DFT results

## monoclinic RbBaPdS7 (C2/m, #12)
r2SCAN+rVV10 results
density: 3.59 g cm⁻³
signed distance to the hull of all other phases (positive above): 42 meV per atom
cohesive energy: 3.75 eV per atom

## monoclinic NaSbTeO6 (P2_1, #4)
r²SCAN results
density: 5.79 g cm⁻³
signed distance to the hull of all other phases (positive above): 91 meV per atom
cohesive energy: 3.92 eV per atom

## tetragonal Sr2CrOsO6 (P4/nnc, #126)
r2SCAN+U results
density: 7.15 g cm⁻³
signed distance to the hull of all other phases (positive above): 7 meV per atom

## cubic double perovskite Cs2BiCuBr6
r²SCAN results
density: 5.00 g cm⁻³
signed distance to the hull of all other phases (positive above): 19 meV per atom
cohesive energy: 2.82 eV per atom

## inverse Heusler Mn2CoSi (F-43m)
r2SCAN+rVV10 results
density: 7.38 g cm⁻³
cohesive energy: 4.53 eV per atom
density of states at the Fermi level: 0.47 per eV per atom

## cubic RhAl2 (Fm-3m, #225)
r²SCAN results
density: 5.26 g cm⁻³
cohesive energy: 4.93 eV per atom
density of states at the Fermi level: 0.47 per eV per atom

## rhombohedral CsRbO (R3m, #160)
r2SCAN+rVV10 results
density: 4.41 g cm⁻³
signed distance to the hull of all other phases (positive above): 25 meV per atom
cohesive energy: 2.62 eV per atom

## CsRbPt (Pnma)
GGA-PBE results
density: 5.72 g cm⁻³
signed distance to the hull of all other phases (positive above): 24 meV per atom
cohesive energy: 2.35 eV per atom

## tetragonal Cs3CuO2 (P4_2/mnm, #136)
r²SCAN results
density: 4.94 g cm⁻³
cohesive energy: 3.07 eV per atom

## rhombohedral Ca4CoO5 (R-3m, #166)
r2SCAN+U+rVV10 results
density: 3.90 g cm⁻³
signed distance to the hull of all other phases (positive above): 33 meV per atom

## monoclinic Ti2Nb7Se (C2/m, #12)
r²SCAN results
density: 7.61 g cm⁻³
signed distance to the hull of all other phases (positive above): 51 meV per atom
cohesive energy: 5.92 eV per atom
density of states at the Fermi level: 1.05 per eV per atom

## B2 TiBe
GGA-PBE results
density: 3.75 g cm⁻³
signed distance to the hull of all other phases (positive above): 3 meV per atom
cohesive energy: 4.65 eV per atom
density of states at the Fermi level: 0.24 per eV per atom

## Pb3V2O8 (R-3m)
GGA-PBE results
density: 7.22 g cm⁻³
signed distance to the hull of all other phases (positive above): 30 meV per atom
cohesive energy: 5.31 eV per atom

## orthorhombic AcNbO4 (Cmc2_1, #36)
r²SCAN results
density: 7.47 g cm⁻³
signed distance to the hull of all other phases (positive above): 16 meV per atom
cohesive energy: 6.96 eV per atom

## monoclinic Ag3AsCl6 (P2_1, #4)
r²SCAN results
density: 4.02 g cm⁻³
signed distance to the hull of all other phases (positive above): 21 meV per atom
cohesive energy: 2.63 eV per atom

## orthorhombic NdTaO4 (Cmc2_1, #36)
r2SCAN+rVV10 results
density: 8.17 g cm⁻³
signed distance to the hull of all other phases (positive above): 45 meV per atom

## tetragonal Ca2IrH5 (P4/nmm, #129)
r²SCAN results
density: 4.90 g cm⁻³
signed distance to the hull of all other phases (positive above): -58 meV per atom
cohesive energy: 3.59 eV per atom
expt.: Ca2IrH5 (fluorite-type metal lattice, Fm-3m): density = 4.8 g/cm³

## hexagonal GdCoIr2B2 (P6/mmm, #191)
r²SCAN results
density: 13.74 g cm⁻³
signed distance to the hull of all other phases (positive above): 40 meV per atom
cohesive energy: 6.54 eV per atom
density of states at the Fermi level: 0.23 per eV per atom

## tetragonal KFe2As2 (I4/mmm, #139)
r²SCAN results
density: 4.61 g cm⁻³
cohesive energy: 3.55 eV per atom
density of states at the Fermi level: 0.39 per eV per atom

## Na8Se3S (Pm-3m)
r²SCAN results
density: 2.49 g cm⁻³
signed distance to the hull of all other phases (positive above): 3 meV per atom
cohesive energy: 2.86 eV per atom

## cubic Mn4GeS8 (F-43m, #216)
GGA-PBEsol results
density: 4.54 g cm⁻³
density of states at the Fermi level: 0.07 per eV per atom

## monoclinic Mg2Ga2O5 (C2/m, #12)
r²SCAN results
density: 4.92 g cm⁻³
signed distance to the hull of all other phases (positive above): 41 meV per atom
cohesive energy: 5.06 eV per atom

## cubic La3SnN (Pm-3m, #221)
HSE06 results
density: 6.86 g cm⁻³
signed distance to the hull of all other phases (positive above): -40 meV per atom

## monoclinic La2YNi3Sn3 (C2/m, #12)
r²SCAN results
density: 7.37 g cm⁻³
signed distance to the hull of all other phases (positive above): 48 meV per atom
cohesive energy: 4.59 eV per atom
density of states at the Fermi level: 0.67 per eV per atom